First-principles data

* BeHgS2 (I-42d), (110) surface, 3.8 Å film: GGA-PBEsol electron affinity 3.9 eV
* SrMgPt2Sn (I-4m2), (100) surface, 6.5 Å film: r²SCAN work function 3.6 eV
* SrIrZnSn (R3m), (11$\bar{2}$0) facet, 4.4 Å film: HSE (remark: doubtful: it includes the strain energy of another functional's geometry) surface energy 0.8 J/m²
* YIn3N4 (Pm-3m), neutral N vacancy (next to 6 In), 32-atom cell: r²SCAN mean outward shift of the defect site's first shell of neighbours 0.037 Å, largest shift of a host atom 0.037 Å
* PuIr$_2$ (Fd$\bar{3}$m), Sc substitutional on Pu, 1 in 8: HSE density of states within about 0.4 eV of the Fermi level 0.581 states/eV per atom, spin polarisation near the Fermi level 27.17 %, net spin moment of the cell 34.79 μB, largest spin moment on one atom 4.851 μB
* HfZr$_2$NbN$_4$ (R3m), (11$\bar{2}$0) facet, 7.9 Å film: r2SCAN+SOC (remark: doubtful: it includes the strain energy of another functional's geometry) surface energy 2.7 J/m²
* Mg$_2$Pd$_4$In$_3$ (P$\bar{3}$m1), (11$\bar{2}$0) facet, 4.5 Å film: HSE (remark: doubtful) density of states within about 0.2 eV of the Fermi level 0.398 states/eV per atom
* AlB$_2$P$_2$As, thin film exposing the (100) face, about 9 Å thick (on the ordered crystal's own axes): r²SCAN work function 5.0 eV
* In$_3$Al$_4$P$_2$As$_5$ (Cm), neutral Al-site vacancy (site 1 of 4), 42-atom cell: LDA (remark: doubtful) net spin moment of the cell 0.000 μB, largest spin moment on one atom 0.000 μB
* Cu$_2$AsCl (P3m1), (11$\bar{2}$0) facet, 6.6 Å film: r²SCAN (remark: doubtful) density of states within about 0.2 eV of the Fermi level 0.259 states/eV per atom
* Ni$_3$Zn$_2$O$_8$ (C2/m): HSE calculated widest gap near the Fermi level 2.212 eV, calculated gap between filled and empty levels 2.212 eV
* CsRb$_3$K$_2$Bi$_2$ (P3m1), neutral K on the Rb site (next to 4 Bi, 1 Cs, 3 K and 3 Rb), 32-atom cell, from the pure elements: mBEEF (remark: doubtful: it includes the strain energy of another functional's geometry) formation energy 0.0 eV
* Hg$_6$ZnCd$_5$Se$_4$Te$_8$ (Fmm2): SOGGA (remark: doubtful: it includes the strain energy of another functional's geometry) formation energy -0.3 eV per atom
* La$_2$RhCo$_3$As$_4$ (P$\bar{4}$m2), Sc substitutional on La, 12.5% Sc: GGA-PBEsol lattice constant a 4.151 Å, lattice constant c 9.478 Å, mean distance from the doped site to its 17 nearest neighbours 3.124 Å, change in volume per atom -1.274 %
* Au$_3$Ag$_2$In (Pmmn), (100) facet, 4.8 Å film: HISS calculated band gap 0.0 eV
* YAgS$_2$ (P3m1), (11$\bar{2}$0) facet, 10.0 Å film: PET-OMat-S (machine-learned potential) surface energy 0.5 J/m²
* RhPdZnGa (P4mm): HSE density of states within about 0.4 eV of the Fermi level 0.242 states/eV per atom
* orthorhombic ordered Hf₅Mo₀.₅W₀.₅Cu₂ (Cmmm, No. 65): GGA-PBEsol (remark: doubtful: the cells may differ in a second way, such as a distortion that only some of them made, so their differences needn't come from the stated change) mean distance to the nearest neighbour 2.828 Å, mean distance from W to its 14 nearest neighbours 3.073 Å
* CoNi$_3$Cu$_{10}$ (C2): MACE-MPA-0 (machine-learned potential) transverse speed of sound in a polycrystal 2.524 km/s, elastic Debye temperature 371.5 K
* CoNi$_3$ (P4/mmm): GGA-PBEsol calculated band gap 0.0 eV
* Zr$_2$WSi$_2$ (P4/mbm), neutral Zr-site vacancy, 30-atom cell, from the pure elements: r2SCAN+SOC (remark: doubtful: it includes the strain energy of another functional's geometry) formation energy 4.7 eV
* Mg$_4$Cd$_4$Se$_5$Te$_3$ (Pm), In substitutional on Mg (site 2 of 4), 1 in 8: HSE calculated widest gap near the Fermi level 1.081 eV, calculated gap between filled and empty levels 0.000 eV
* La2Ni2Ga (Cmmm): PET-OMat-S (machine-learned potential) (remark: without LO-TO splitting) highest zone-center phonon frequency 147 cm⁻¹
* BaNiGe (Cmce), (001) facet, 7.7 Å film: GGA-PBEsol density of states within about 0.2 eV of the Fermi level 0.869 states/eV per atom
* In4Se3S, sheet: GGA-PBEsol mean electron effective mass 0.19 electron masses
* MgZnO$_2$ (Pna2$_1$), (100) facet, 11.3 Å film: BEEF-vdW ionization potential 5.8 eV
* Zr$_2$Zn$_3$Al$_3$ (Pmmm), Hf substitutional on Zr, 1 in 8: r2SCAN+SOC density of states within about 0.4 eV of the Fermi level 0.273 states/eV per atom
* BaPt$_2$Al$_2$ (I4/mmm), (100) facet, 8.5 Å film: HSE (remark: doubtful) density of states within about 0.2 eV of the Fermi level 0.378 states/eV per atom
* Ba2AuP (R-3m), (11-20) surface, 18.5 Å film: HSE mean distance to the nearest neighbour 3.190 Å, distance between the film's outermost nuclei 16.26 Å, shortest distance between two atoms 3.028 Å
* MgHfZrZn (P4mm), (110) surface, 10.9 Å film: BLYP density of states within about 0.2 eV of the Fermi level 0.974 states/eV per atom
* In$_2$AlBSb$_4$ (Cm): BEEF-vdW density of states within about 0.2 eV of the Fermi level 0.069 states/eV per atom
* TaS$_2$ (R$\bar{3}$m), O substitutional on S, 5.56% O: r2SCAN+D3(BJ) (remark: doubtful: a reported test of magnetic order or of stability may not show what is said of it) density of states within about 0.4 eV of the Fermi level 0.356 states/eV per atom